| Compound | Symmetry | System | Method | Remark | Result |
|---|---|---|---|---|---|
| CsCuHg2Si2Te6 | P-1 | - | r²SCAN+rVV10 | - | calculated energy gap 1.27 eV |
| Al14In16P32SiZn | P1 | - | r²SCAN+rVV10 | - | net magnetic moment μ 0.00 μB/atom |
| Ba7Sr6Hg(O2)14 | P-1 | (021) surface | r2SCAN | may be polar | E_surf 0.49 J/m^2 |
| anatase HfO2 | - | (213) surface plane | r2SCAN | - | E_surf 1.35 J/m^2 |